- Ga5NAs4 in Imm2, neutral Ga vacancy (next to 1 N), 30-atom cell, from the pure elements: LDA (remark: doubtful: it includes the strain energy of another functional's geometry) E_form 3.27 eV
- trigonal C6Si3Ta2Ti in P3m1, #156, neutral Si vacancy (site 1 of 3), 36-atom cell, from the pure elements: r2SCAN E_form 5.83 eV
- monoclinic InN6Sc3Y2 in P2/m, #10, neutral N vacancy (next to 1 In, 3 Sc and 2 Y), 24-atom cell, from the pure elements: mBEEF (remark: doubtful: it includes the strain energy of another functional's geometry) E_form 3.30 eV
- LaPd3S4 in Pm-3n, neutral La vacancy, 32-atom cell, from the pure elements: HSE06 (remark: doubtful: it includes the strain energy of another functional's geometry) E_form 6.74 eV
- monoclinic F6InTiTl in Cm, #8, neutral F vacancy (site 3 of 4), 36-atom cell, from the pure elements: r2SCAN E_form 5.04 eV
- monoclinic As6In8PSb in Cm, #8, neutral antisite Sb on the As sublattice (site 5 of 6), 32-atom cell, from the pure elements: LDA (remark: doubtful: it includes the strain energy of another functional's geometry) E_form 0.20 eV
- orthorhombic Ge2Pt5Si3Ti5 in Imm2, #44, neutral antisite Ge on the Si sublattice (site 2 of 2), 30-atom cell, from the pure elements: r2SCAN E_form 0.25 eV
- rhombohedral In2Pd3S2 in R-3m, #166, neutral S vacancy, 28-atom cell, from the pure elements: r2SCAN E_form 1.96 eV
- trigonal CZn in P-3m1, #164, neutral Zn vacancy, 36-atom cell, C-rich: rVV10 (remark: doubtful) E_form 0.37 eV
- hexagonal C2HfTi3 in P6_3/mmc, #194, neutral antisite Ti on the Hf sublattice, 48-atom cell, from the pure elements: PET-OMAD-S (machine-learned potential) E_form 0.09 eV
- YSeF in P4/nmm, neutral F vacancy, 24-atom cell, from the pure elements: r2SCAN E_form 6.22 eV
- MgSnAt4, neutral Sn vacancy in a sheet, 36-atom cell, from the pure elements: PET-MAD-S 1.6 (machine-learned potential) E_form 1.65 eV